(110) PtTa surface (P4/nmm, No. 129), t_film = 11.8 Å | SCAN+rVV10 | work function φ: 4.94 eV
BaScP (P4/nmm), (101) surface, 7.8 Å film | r2SCAN+SOC | work function φ: 2.33 eV
(010) Ag2GeSbS4 surface (Pmn2_1, No. 31), t_film = 12.0 Å | r2SCAN+D3(BJ)-ATM (remark: doubtful) | work function φ: 4.78 eV
(11-20) Al3AgNi surface (R3m, No. 160), t_film = 4.2 Å | r²SCAN | work function φ: 4.43 eV
(11-20) Sn2PdPt3La2 surface (P3m1, No. 156), t_film = 11.5 Å | r²SCAN | work function φ: 3.69 eV
(010) Pt6Rh2Ru surface (C2/m, No. 12), t_film = 5.8 Å | HSE06 | work function φ: 5.50 eV
TiHf3S3Se5, Sb dopant on a Se site (SbSe) (site 1 of 5) in a sheet, substitution level 1/15 | r2SCAN+D3(BJ) (remark: doubtful) | work function φ: 5.65 eV
UCu2Ge2 (I4/mmm), (100) surface, 6.0 Å film | BEEF-vdW | work function φ: 4.27 eV
SnCdSe2 (P4/mmm), (110) surface, 5.8 Å film | r²SCAN (remark: doubtful) | work function φ: 4.15 eV
(100) NiMnSrGe2 surface (I-4m2, No. 119), t_film = 6.2 Å | HSE06 (remark: doubtful) | work function φ: 3.53 eV
(100) ZnRh2Nb surface (I4/mmm, No. 139), t_film = 4.0 Å | PBEsol | work function φ: 4.75 eV
TiAl (Pmma), (010) surface, 9.7 Å film | HSE06 | work function φ: 4.03 eV
(001) InPd2 surface (Pnma, No. 62), t_film = 16.5 Å | HSE12s | work function φ: 4.36 eV
(10-10) Zn2Ni6Ge surface (P-62m, No. 189), t_film = 5.9 Å | PBEsol | work function φ: 4.92 eV
(001) pyrite-type platinum dioxide surface, t_film = 4.9 Å | PBEsol | work function φ: 6.48 eV
(101) CuAu4 surface (I4/mmm, No. 139), t_film = 11.3 Å | r2SCAN+SOC | work function φ: 5.00 eV